Task: estimate the LAK on r²SCAN geometries result for the nearest metal to an H on metal at an O vacancy holding one H (charge +1) in In-Ga-Zn oxide (amorphous, 3:2:1 metal atomic ratio) (remark: such values missed their lab check; a learned potential made the glass; some sites include a lasting rearrangement of the glass).
Answer: arithmetic mean of the unsigned ⁷¹Ga quadrupole couplings C_Q (eQV_zz/h) at 13 such gallium sites 17.3 MHz, magnitude of the weakest ⁷¹Ga NMR quadrupolar coupling C_Q among 13 such Ga sites 9.1 MHz, absolute ⁷¹Ga C_Q (highest of 13 sites where that metal is Ga) 29.7 MHz, 1σ scatter in the magnitude of C_Q(⁷¹Ga) over 13 sites occupied by Ga 6.6 MHz, mean absolute ⁷¹Ga quadrupolar coupling constant C_Q for the 7 GaO_3H_1 sites 19.7 MHz and mean absolute ⁷¹Ga quadrupolar coupling constant C_Q for the 6 GaO_4H_1 sites 14.6 MHz